Computed values

bare W(110), reaction C2H5S* → C2H5* + S* at a full inhibitor layer of ethanethiol (bound by EtSH → C2H5S* + ½ H2; 6.1 per nm²), 1.48 nm² cell by r2SCAN+rVV10 (remark: other bonds change too) -> S-C distance at the transition state (a bond that the reaction breaks) 2.20 Å, lower bound on the transition state's imaginary frequency 325 cm-1, zero-point correction to the activation barrier -0.06 eV